Computed values

r2SCAN meta-GGA run on La0.25Sr0.75Rh2Ge2 [I4/mmm, no. 139], random mixed crystal finished: avg. NN spacing (La–Rh) = 3.41 Å, avg. NN spacing (La–Ge) = 3.27 Å, avg. NN spacing (Sr–Rh) = 3.42 Å, avg. NN spacing (Sr–Ge) = 3.29 Å
r2SCAN meta-GGA run on Ir0.746Rh0.254 [Fm-3m], random alloy finished: mean nearest-neighbour Ir–Ir distance = 2.71 Å, avg. NN spacing (Ir–Rh) = 2.71 Å, mean nearest-neighbour Rh–Rh distance = 2.71 Å
r2SCAN+U run on Bi2FeAl3O9 [Pbam, no. 55], random mixed crystal finished: avg. NN spacing (Fe–O) = 1.96 Å, avg. NN spacing (Al–O) = 1.86 Å
r2SCAN+rVV10 run on Pb0.111Mg0.889Se [Fm-3m, no. 225], random mixed crystal finished: avg. NN spacing (Pb–Se) = 2.94 Å, avg. NN spacing (Mg–Se) = 2.76 Å
r2SCAN meta-GGA run on AgGaS1.5Se0.5 [I-42d, no. 122], random mixed crystal finished: avg. NN spacing (Ag–S) = 2.55 Å, avg. NN spacing (Ag–Se) = 2.67 Å, avg. NN spacing (Ga–S) = 2.29 Å, avg. NN spacing (Ga–Se) = 2.40 Å
r2SCAN meta-GGA run on Cu3AsS1.5Se2.5 [I-42m, no. 121], random mixed crystal finished: avg. NN spacing (Cu–S) = 2.27 Å, avg. NN spacing (Cu–Se) = 2.40 Å, avg. NN spacing (As–S) = 2.31 Å, avg. NN spacing (As–Se) = 2.43 Å
r2SCAN meta-GGA run on LaAuGe0.5Sn0.5 [P63mc, no. 186], random mixed crystal finished: avg. NN spacing (Au–Ge) = 2.64 Å, avg. NN spacing (Au–Sn) = 2.76 Å
r2SCAN meta-GGA run on Ag0.2Cu1.8ZnSnS4 [I-42m, no. 121], random mixed crystal finished: avg. NN spacing (Ag–S) = 2.50 Å, avg. NN spacing (Cu–S) = 2.30 Å